r²SCAN+rVV10 gives initially clean Rh(100) after adsorption of 7.0 F atoms per nm² (A = 1.15 nm² per surface cell) (remark: its electronic state is in doubt) a N_broken (back bonds, per cell) of 0.
r²SCAN+rVV10 gives Cl-covered Si(111) at 11.7 Cl atoms/nm², starting from the clean (2×2) reconstruction with adatoms and rest atoms (A = 1.53 nm² per surface cell) (remark: a rebuilt layer, which a real surface needn't reach) a N_broken (back bonds, per cell) of 10.
r²SCAN+rVV10 gives initially bare GaN(101̄0) after substitution of 1.0 N per nm², each by 3 F (A = 0.99 nm² per surface cell) a N_broken (back bonds, per cell) of 0.
r²SCAN+rVV10 gives rearranged bare C54-TiSi₂(001) carrying 3.8 adsorbed Br per nm² (A = 1.57 nm² per surface cell) (remark: a rebuilt layer, which a real surface needn't reach) a N_broken (back bonds, per cell) of 15.